Computed values

crystal & symmetry & experiment & method & formation enthalpy [eV per atom] \\
\hline
La-Au-In compound LaAuIn3 & #107 & - & r²SCAN & -0.6 \\
Co-Ni-Cu-Al compound CoNiCuAl & #216 & - & r²SCAN & -0.2 \\
lithium digermanate & #37 & - & r²SCAN & -2.0 \\
Ru-Rh-Ga compound RuRh5Ga6 & #71 & - & r²SCAN & -0.7 \\
europium zinc nickel oxide (Eu2ZnNiO6) & #14 & - & r²SCAN+U & -2.2 \\
Ca-Mg-Sn compound Ca2MgSn & #123 & - & r²SCAN & -0.5 \\
Li2IrCl6 & R-3 & - & r²SCAN+rVV10 & -1.3 \\
MgCoPd6 & P4/mmm & - & r²SCAN & -0.2 \\
Co-Ga-Sn compound Co5Ga3Sn2 & #63 & - & r²SCAN & 0.0 \\
silver rhodium telluride (AgRh4Te8) & #216 & - & r²SCAN+rVV10 & -0.4 \\
Ga-Sn compound Ga4Sn & #12 & - & r²SCAN & 0.1 \\
Ni4PtZn3 & Pmma & - & r²SCAN & -0.2 \\
YIrGa4 & Pmma & - & r²SCAN & -0.6 \\
Sr12Pd6In & Im-3 & - & r²SCAN & -0.5 \\
Ca2Al2SiO7 & P-421m & formation enthalpy -953 kcal/mol (gehlenite, 298 K) & r²SCAN & -3.3 \\
thulium ytterbium selenide (Tm2YbSe4) & #62 & - & r²SCAN+rVV10 & -2.2 \\
Hf-Rh-Pd compound Hf5Rh6Pd & #71 & - & r²SCAN & -0.9 \\
Ba-Pd-Al-Sn compound Ba2Pd6AlSn & #12 & - & r²SCAN & -0.7 \\
Eu2 In1 O7 Sb1 & #74 & - & r²SCAN & -2.5 \\
yttrium magnesium manganese hydride (YMg2MnH8) & #164 & - & r²SCAN & -0.4 \\
Ba-Rh-Ir-In compound Ba2RhIrIn4 & #38 & - & r²SCAN & -0.5 \\
lanthanum monosilicide & #63 & LaSi (Pnma): formation enthalpy -130 kJ/mol (298 K) & r²SCAN & -0.8 \\
ThGa & Pnma & - & r²SCAN & -0.6 \\
K3TlNp2Te6 & C2/m & - & r²SCAN+rVV10 & -1.1 \\
Pd-Ag-Au compound PdAg2Au4 & #65 & - & r²SCAN & 0.0 \\
strontium zinc rhodium oxide (Sr3ZnRhO6) & #167 & - & r²SCAN & -2.3 \\
magnesium nickel palladium nitride (MgNi2PdN) & #123 & - & r²SCAN & -0.3 \\
Pd9 Sb2 Te1 & #123 & - & r²SCAN & -0.3 \\
rubidium lanthanum neptunium selenide (Rb4La3NpSe8) & #166 & - & r²SCAN+rVV10 & -2.0 \\
rubidium barium vanadium sulfide (RbBaVS4) & #11 & - & r²SCAN+rVV10 & -1.6 \\
cerium silver iodide (CeAgI4) & #10 & - & r²SCAN+rVV10 & -1.1 \\
Ca1 O9 Sb2 Sr3 & #14 & - & r²SCAN & -2.6 \\